Calculated properties

Formula & Symmetry & Method & Result & lab value \\
\hline
anatase TiO₂ & I4₁/amd, tetragonal & GGA-PBEsol & bulk modulus B 190 GPa & bulk modulus = 183 GPa (anatase) \\
cobalt aluminum silicide CoAlSi & F-43m, cubic & LDA & minimum optical phonon frequency ω_min at the Γ point (imaginary modes negative) 301.2 cm-1 & - \\